Relaxed structures from a DFT study of CH3CH2O adsorbed on Mo(110) precovered with 4.5 N(CH3)2 per nm²

They can include metastable forms and reference structures, such as a clean host or a free molecule. Learned potentials proposed many of the starting structures, and made any amorphous part.

A slab (C12H35Mo64N5O), relaxed in rev-vdW-DF2 with the first 32 atoms held:
117
Lattice="10.9074 0 0 -3.6358 10.2836 0 0 0 25" pbc="T T F"
Mo 0 0 6
Mo 2.727 0 6
Mo 5.454 0 6
Mo 8.181 0 6
Mo -0.909 2.571 6
Mo 1.818 2.571 6
Mo 4.545 2.571 6
Mo 7.272 2.571 6
Mo -1.818 5.142 6
Mo 0.909 5.142 6
Mo 3.636 5.142 6
Mo 6.363 5.142 6
Mo -2.727 7.713 6
Mo 0 7.713 6
Mo 2.727 7.713 6
Mo 5.454 7.713 6
Mo 0.909 1.285 8.226
Mo 3.636 1.285 8.226
Mo 6.363 1.285 8.226
Mo 9.089 1.285 8.226
Mo 0 3.856 8.226
Mo 2.727 3.856 8.226
Mo 5.454 3.856 8.226
Mo 8.181 3.856 8.226
Mo -0.909 6.427 8.226
Mo 1.818 6.427 8.226
Mo 4.545 6.427 8.226
Mo 7.272 6.427 8.226
Mo -1.818 8.998 8.226
Mo 0.909 8.998 8.226
Mo 3.636 8.998 8.226
Mo 6.363 8.998 8.226
Mo -0.889 2.56 10.448
Mo 1.828 2.571 10.431
Mo 0.891 5.163 10.44
Mo -2.704 7.698 10.448
Mo 0.018 7.698 10.43
Mo 2.729 0.011 10.454
Mo 5.451 0.006 10.467
Mo 8.158 0.03 10.485
Mo 10.884 0.029 10.471
Mo 7.308 2.536 10.481
Mo 4.572 2.551 10.472
Mo 3.622 5.16 10.476
Mo 6.327 5.175 10.491
Mo 9.054 5.168 10.47
Mo 2.75 7.69 10.47
Mo 5.494 7.673 10.485
Mo 2.746 3.831 12.528
Mo 8.166 3.844 12.537
Mo -0.022 3.865 12.508
Mo -1.835 8.992 12.51
Mo 3.717 8.953 12.534
Mo 6.372 8.972 12.533
Mo 3.56 1.334 12.607
Mo 5.478 3.825 12.551
Mo 0.985 9.031 12.588
Mo 0.933 1.244 12.669
Mo -0.898 6.393 12.666
Mo 1.759 6.5 12.656
Mo 6.382 1.29 12.84
Mo 9.111 1.307 12.907
Mo 4.478 6.439 12.935
Mo 7.283 6.416 12.928
O 4.688 0.386 14.14
N -0.168 1.502 14.513
N 2.775 6.299 14.54
N -1.982 6.64 14.522
N 7.684 1.127 14.579
H -0.084 3.674 14.609
N 5.868 6.231 14.604
H -1.962 8.806 14.621
H 3.011 4.167 14.718
H 4.121 9.276 14.725
H 5.653 4.093 14.781
H 2.295 8.313 14.989
H 7.699 3.175 15.062
H 8.963 4.614 15.114
H 6 8.278 15.096
H 7.115 9.762 15.12
C 0.045 2.757 15.229
C -1.74 7.896 15.227
C 2.606 5.046 15.274
C 5.834 5 15.397
C 4.049 10.179 15.364
C 4.209 0.341 15.504
C 0.065 0.469 15.529
H 3.068 2.158 15.466
H 1.542 4.876 15.506
C -1.733 5.603 15.53
C 2.337 7.337 15.485
H -0.332 9.999 15.501
C 7.623 2.205 15.566
C 5.881 7.31 15.596
H -0.689 7.954 15.564
H 1.062 2.791 15.657
H 1.12 0.476 15.868
H 6.779 4.84 15.938
H -0.675 5.62 15.864
H 1.32 7.105 15.861
H 4.733 2.384 16.05
H 3.143 10.101 15.989
H 4.915 10.133 16.046
C 3.872 1.704 16.065
H 6.673 2.181 16.135
H -0.673 2.888 16.062
H -2.39 8.007 16.12
H 1.331 10.116 16.121
H 5.03 5.045 16.151
H 3.152 5.055 16.239
H 4.943 7.332 16.179
H 8.44 2.11 16.305
H 6.71 7.172 16.316
H 10.347 0.645 16.428
H 8.551 5.767 16.433
H 3.003 7.399 16.371
H 3.526 1.597 17.107

A slab (C12H35Mo64N5O), relaxed in rev-vdW-DF2 with the first 32 atoms held:
117
Lattice="10.9074 0 0 -3.6358 10.2836 0 0 0 25" pbc="T T F"
Mo 0 0 6
Mo 2.727 0 6
Mo 5.454 0 6
Mo 8.181 0 6
Mo -0.909 2.571 6
Mo 1.818 2.571 6
Mo 4.545 2.571 6
Mo 7.272 2.571 6
Mo -1.818 5.142 6
Mo 0.909 5.142 6
Mo 3.636 5.142 6
Mo 6.363 5.142 6
Mo -2.727 7.713 6
Mo 0 7.713 6
Mo 2.727 7.713 6
Mo 5.454 7.713 6
Mo 0.909 1.285 8.226
Mo 3.636 1.285 8.226
Mo 6.363 1.285 8.226
Mo 9.089 1.285 8.226
Mo 0 3.856 8.226
Mo 2.727 3.856 8.226
Mo 5.454 3.856 8.226
Mo 8.181 3.856 8.226
Mo -0.909 6.427 8.226
Mo 1.818 6.427 8.226
Mo 4.545 6.427 8.226
Mo 7.272 6.427 8.226
Mo -1.818 8.998 8.226
Mo 0.909 8.998 8.226
Mo 3.636 8.998 8.226
Mo 6.363 8.998 8.226
Mo 2.708 0.01 10.449
Mo 1.827 2.562 10.431
Mo 3.625 5.154 10.432
Mo 2.749 7.703 10.435
Mo 5.437 0.021 10.48
Mo 8.151 0.035 10.475
Mo 10.876 0.029 10.474
Mo 4.561 2.542 10.461
Mo 7.304 2.539 10.485
Mo -0.886 2.56 10.455
Mo 0.884 5.171 10.466
Mo 6.342 5.152 10.456
Mo 9.059 5.178 10.492
Mo -2.693 7.675 10.481
Mo 0.023 7.693 10.488
Mo 5.488 7.685 10.47
Mo 2.724 3.843 12.511
Mo -0.025 3.861 12.526
Mo 5.487 3.852 12.516
Mo 8.187 3.852 12.544
Mo -1.841 8.994 12.543
Mo 0.902 8.996 12.502
Mo 3.67 8.992 12.527
Mo 6.371 8.982 12.526
Mo 0.914 1.223 12.673
Mo 3.564 1.331 12.659
Mo 1.873 6.405 12.658
Mo 4.532 6.468 12.668
Mo 6.322 1.317 12.864
Mo 9.071 1.293 12.908
Mo -0.827 6.4 12.926
Mo 7.275 6.421 12.926
O 4.713 1.038 14.385
N -0.249 1.448 14.503
N 5.63 6.149 14.513
N 0.888 6.597 14.547
N 7.633 1.059 14.574
H 5.717 3.981 14.598
N -2.21 6.593 14.598
H 3.866 9.181 14.647
H -0.218 3.593 14.675
H 0.518 8.712 14.724
H -2.003 8.731 14.767
H 1.583 4.638 14.98
H 6.878 9.692 15.011
H 8.756 4.541 15.077
H 3.307 2.309 15.238
H 7.632 3.086 15.161
C 5.394 4.873 15.192
H 5.643 8.16 15.153
C -0.001 2.672 15.261
C 0.996 7.866 15.268
C 3.798 10.087 15.294
C -2.199 7.827 15.384
C 10.763 0.366 15.484
C 4.176 1.691 15.547
H 4.331 4.753 15.467
C 1.395 5.59 15.493
C 5.397 7.168 15.544
H 2.053 8.107 15.469
C 7.608 2.091 15.615
H 1.047 2.712 15.611
C 8.737 5.511 15.587
H 2.805 10.078 15.774
H 0.881 0.296 15.897
H 2.356 5.929 15.927
H 4.337 7.176 15.87
H 7.751 7.993 15.901
H 4.923 2.387 15.961
H 6 4.784 16.119
H 4.565 9.932 16.076
H 6.7 2.009 16.24
H -0.656 2.754 16.152
H -1.268 5.585 16.22
H -1.413 7.79 16.157
H 0.481 7.827 16.248
H -0.626 10.27 16.185
H 10.079 0.538 16.34
H 8.467 1.98 16.3
H 0.698 5.421 16.34
H 7.86 5.554 16.259
H 6.011 6.966 16.446
C 3.752 0.684 16.599
H 4.608 0.1 16.97
H 3.296 1.208 17.455

A slab (C12H35Mo64N5O), relaxed in rev-vdW-DF2 with the first 32 atoms held:
117
Lattice="10.9074 0 0 -3.6358 10.2836 0 0 0 25" pbc="T T F"
Mo 0 0 6
Mo 2.727 0 6
Mo 5.454 0 6
Mo 8.181 0 6
Mo -0.909 2.571 6
Mo 1.818 2.571 6
Mo 4.545 2.571 6
Mo 7.272 2.571 6
Mo -1.818 5.142 6
Mo 0.909 5.142 6
Mo 3.636 5.142 6
Mo 6.363 5.142 6
Mo -2.727 7.713 6
Mo 0 7.713 6
Mo 2.727 7.713 6
Mo 5.454 7.713 6
Mo 0.909 1.285 8.226
Mo 3.636 1.285 8.226
Mo 6.363 1.285 8.226
Mo 9.089 1.285 8.226
Mo 0 3.856 8.226
Mo 2.727 3.856 8.226
Mo 5.454 3.856 8.226
Mo 8.181 3.856 8.226
Mo -0.909 6.427 8.226
Mo 1.818 6.427 8.226
Mo 4.545 6.427 8.226
Mo 7.272 6.427 8.226
Mo -1.818 8.998 8.226
Mo 0.909 8.998 8.226
Mo 3.636 8.998 8.226
Mo 6.363 8.998 8.226
Mo -0.888 2.564 10.449
Mo 1.824 2.575 10.432
Mo -2.695 7.695 10.447
Mo 2.74 7.705 10.44
Mo 2.728 0.008 10.459
Mo 5.446 0.009 10.482
Mo 8.157 0.031 10.475
Mo 10.879 0.03 10.471
Mo 4.562 2.547 10.464
Mo 7.306 2.537 10.478
Mo 0.896 5.17 10.452
Mo 3.606 5.171 10.47
Mo 6.336 5.152 10.456
Mo 9.057 5.172 10.485
Mo 0.041 7.686 10.471
Mo 5.493 7.68 10.482
Mo 2.716 3.84 12.524
Mo 5.477 3.822 12.534
Mo 8.175 3.829 12.535
Mo -0.015 3.85 12.523
Mo -1.842 8.994 12.517
Mo 3.7 8.966 12.532
Mo 6.372 8.991 12.523
Mo 3.541 1.338 12.603
Mo 0.999 9.002 12.61
Mo 0.92 1.237 12.681
Mo -0.914 6.387 12.673
Mo 4.552 6.45 12.677
Mo 6.352 1.297 12.83
Mo 9.079 1.291 12.913
Mo 7.281 6.414 12.882
Mo 1.79 6.489 12.877
O 4.647 0.41 14.157
N -0.229 1.463 14.511
N 5.741 6.161 14.49
N -2.067 6.625 14.501
N 7.624 1.056 14.573
H -0.067 3.63 14.646
H 5.795 3.991 14.619
H -2.061 8.786 14.627
H 3.761 9.18 14.673
N 1.892 6.37 14.903
H 8.867 4.584 15.036
H 5.776 8.193 15.043
H 2.307 4.31 15.069
H 6.973 9.713 15.078
H 7.723 3.085 15.151
C 5.623 4.907 15.235
C -1.921 7.872 15.248
H 1.552 8.412 15.225
H 3.063 2.304 15.3
C -0.024 2.702 15.261
C 3.891 10.083 15.313
C -0.069 0.406 15.517
C 4.111 0.437 15.502
C -1.9 5.566 15.503
C 5.61 7.213 15.504
H -0.437 10.103 15.488
C 7.574 2.1 15.603
H 4.633 4.815 15.706
C 2.062 5.178 15.702
H -0.925 7.934 15.718
H 0.963 2.689 15.754
C 1.73 7.496 15.799
H 0.969 0.379 15.904
H -0.886 5.593 15.947
H 4.787 9.895 15.926
C 3.777 1.829 15.992
H -0.791 2.847 16.046
H 6.389 4.837 16.033
H 4.601 7.208 15.96
H -2.684 7.965 16.048
H 3.026 10.1 15.997
H 6.601 2.098 16.131
H 4.665 2.469 16.058
H 1.2 10.241 16.179
H 1.147 4.941 16.284
H 8.281 5.686 16.332
H 6.343 7.065 16.322
H 10.175 0.583 16.387
H 8.353 1.932 16.371
H 2.877 5.311 16.445
H 2.625 7.644 16.441
H 0.874 7.336 16.489
H 3.318 1.761 16.993

A slab (C12H35Mo64N5O), relaxed in rev-vdW-DF2 with the first 32 atoms held:
117
Lattice="10.9074 0 0 -3.6358 10.2836 0 0 0 25" pbc="T T F"
Mo 0 0 6
Mo 2.727 0 6
Mo 5.454 0 6
Mo 8.181 0 6
Mo -0.909 2.571 6
Mo 1.818 2.571 6
Mo 4.545 2.571 6
Mo 7.272 2.571 6
Mo -1.818 5.142 6
Mo 0.909 5.142 6
Mo 3.636 5.142 6
Mo 6.363 5.142 6
Mo -2.727 7.713 6
Mo 0 7.713 6
Mo 2.727 7.713 6
Mo 5.454 7.713 6
Mo 0.909 1.285 8.226
Mo 3.636 1.285 8.226
Mo 6.363 1.285 8.226
Mo 9.089 1.285 8.226
Mo 0 3.856 8.226
Mo 2.727 3.856 8.226
Mo 5.454 3.856 8.226
Mo 8.181 3.856 8.226
Mo -0.909 6.427 8.226
Mo 1.818 6.427 8.226
Mo 4.545 6.427 8.226
Mo 7.272 6.427 8.226
Mo -1.818 8.998 8.226
Mo 0.909 8.998 8.226
Mo 3.636 8.998 8.226
Mo 6.363 8.998 8.226
Mo 5.464 0.001 10.431
Mo 4.527 2.592 10.44
Mo 0.932 5.128 10.447
Mo 3.655 5.128 10.43
Mo -0.889 10.274 10.448
Mo 1.783 2.598 10.47
Mo 7.258 2.591 10.476
Mo 9.963 2.604 10.492
Mo -1.778 5.103 10.485
Mo 6.386 5.12 10.471
Mo -0.024 7.742 10.472
Mo 2.729 7.724 10.454
Mo 5.451 7.72 10.467
Mo 8.157 7.744 10.485
Mo -3.6 10.25 10.481
Mo 4.572 10.265 10.472
Mo 0.896 1.274 12.537
Mo 3.614 1.294 12.508
Mo 6.382 1.261 12.528
Mo -0.9 6.401 12.533
Mo 1.801 6.42 12.511
Mo 7.352 6.384 12.534
Mo 9.114 1.254 12.551
Mo 4.619 6.461 12.588
Mo 3.561 9.047 12.606
Mo 2.739 3.823 12.665
Mo 5.394 3.929 12.656
Mo 0.933 8.956 12.669
Mo 6.381 9.007 12.839
Mo 0.011 3.846 12.928
Mo 8.113 3.869 12.935
Mo -1.797 9.02 12.906
O 4.682 8.093 14.142
N 6.412 3.727 14.54
N 1.655 4.066 14.522
N -0.168 9.212 14.512
H 3.566 1.1 14.612
N 9.503 3.66 14.604
H 1.662 6.231 14.62
N 7.683 8.846 14.578
H 6.656 1.598 14.717
H 7.741 6.713 14.731
H 9.291 1.521 14.781
H 5.928 5.74 14.989
H 0.442 0.611 15.052
H 1.706 2.04 15.112
H -1.29 5.707 15.096
H -0.172 7.188 15.117
C 3.695 0.181 15.229
C 1.892 5.323 15.227
C 6.248 2.474 15.274
C 9.473 2.428 15.396
C 7.665 7.617 15.367
H 5.186 2.299 15.509
C 1.91 3.03 15.529
C 5.97 4.764 15.485
H 3.258 7.452 15.474
C 4.185 8.044 15.498
C 0.052 8.176 15.529
H 3.106 9.899 15.474
H 4.716 0.206 15.648
C -1.397 4.739 15.597
H 2.944 5.387 15.56
C -3.272 9.928 15.561
H -0.486 2.27 15.932
H 2.968 3.054 15.863
H 4.953 4.531 15.859
H 1.105 8.178 15.875
H 6.75 7.548 15.979
H 2.985 0.315 16.069
H 1.244 5.43 16.122
H 4.915 7.498 16.118
H -2.386 7.568 16.061
C 3.886 9.409 16.078
H 6.692 9.912 16.139
H 4.77 10.06 16.086
H 6.796 2.485 16.238
H 8.674 2.471 16.155
H 8.574 4.75 16.184
H -0.565 4.608 16.312
H -2.448 9.831 16.293
H 1.285 3.189 16.432
H 6.634 4.827 16.372
H -0.579 8.355 16.424
H 3.521 9.296 17.112

A slab (C10H30Mo64N5), relaxed in rev-vdW-DF2 with the first 32 atoms held:
109
Lattice="10.9074 0 0 -3.6358 10.2836 0 0 0 25" pbc="T T F"
Mo 0 0 6
Mo 2.727 0 6
Mo 5.454 0 6
Mo 8.181 0 6
Mo -0.909 2.571 6
Mo 1.818 2.571 6
Mo 4.545 2.571 6
Mo 7.272 2.571 6
Mo -1.818 5.142 6
Mo 0.909 5.142 6
Mo 3.636 5.142 6
Mo 6.363 5.142 6
Mo -2.727 7.713 6
Mo 0 7.713 6
Mo 2.727 7.713 6
Mo 5.454 7.713 6
Mo 0.909 1.285 8.226
Mo 3.636 1.285 8.226
Mo 6.363 1.285 8.226
Mo 9.089 1.285 8.226
Mo 0 3.856 8.226
Mo 2.727 3.856 8.226
Mo 5.454 3.856 8.226
Mo 8.181 3.856 8.226
Mo -0.909 6.427 8.226
Mo 1.818 6.427 8.226
Mo 4.545 6.427 8.226
Mo 7.272 6.427 8.226
Mo -1.818 8.998 8.226
Mo 0.909 8.998 8.226
Mo 3.636 8.998 8.226
Mo 6.363 8.998 8.226
Mo 2.721 0.019 10.447
Mo 5.445 0.005 10.447
Mo 0.891 5.153 10.442
Mo -2.706 7.703 10.446
Mo 0.015 7.705 10.437
Mo 8.157 0.016 10.467
Mo 10.881 0.028 10.481
Mo 7.301 2.541 10.483
Mo -0.889 2.555 10.457
Mo 1.834 2.563 10.453
Mo 4.559 2.56 10.456
Mo 3.62 5.16 10.477
Mo 6.328 5.179 10.483
Mo 9.055 5.172 10.47
Mo 2.754 7.685 10.472
Mo 5.49 7.676 10.492
Mo 2.746 3.822 12.537
Mo -0.029 3.864 12.52
Mo 8.172 3.876 12.531
Mo -1.826 9.019 12.529
Mo 0.916 9.023 12.535
Mo 3.662 8.99 12.533
Mo 6.362 8.98 12.54
Mo 3.656 1.282 12.61
Mo 5.471 3.845 12.553
Mo 0.926 1.246 12.682
Mo 6.359 1.336 12.703
Mo -0.892 6.399 12.671
Mo 1.768 6.449 12.656
Mo 9.11 1.291 12.896
Mo 4.47 6.442 12.931
Mo 7.282 6.442 12.935
N 7.567 1.15 14.508
N -0.221 1.492 14.506
N 2.772 6.247 14.538
N -1.962 6.707 14.525
H -0.114 3.658 14.637
N 5.86 6.278 14.604
H -1.942 8.891 14.617
H 3.078 4.106 14.715
H 3.943 9.295 14.701
H 5.616 4.147 14.809
H 7.663 3.201 14.979
H 2.159 8.232 14.993
H 5.847 8.338 15.064
H 7.055 9.739 15.059
H 8.956 4.687 15.152
C -1.71 7.977 15.215
C -0.02 2.732 15.251
C 2.642 4.979 15.263
C 3.77 10.216 15.299
C 5.848 5.053 15.408
C -0.059 0.437 15.514
C 7.463 2.244 15.476
H 1.585 4.778 15.493
C -1.721 5.681 15.549
C 2.298 7.265 15.492
H -0.656 8.057 15.535
C 5.842 7.371 15.581
H 0.985 2.742 15.711
H 2.756 10.167 15.739
H 0.962 0.459 15.947
H 6.449 2.289 15.922
H 6.814 4.881 15.905
H -0.66 5.685 15.876
H 1.319 6.963 15.911
H -0.771 2.855 16.058
H -2.351 8.089 16.112
H 4.509 10.163 16.124
H 3.187 4.999 16.228
H 5.081 5.115 16.199
H 4.937 7.325 16.213
H 10.131 0.574 16.347
H 8.189 2.107 16.303
H 6.716 7.314 16.255
H 2.992 7.389 16.348
H 8.571 5.87 16.452
